Al₃GaO₄ (P1), ε_[001] = +1.2%, uniaxial by SCAN+rVV10 → volume 14.7 Å³/atom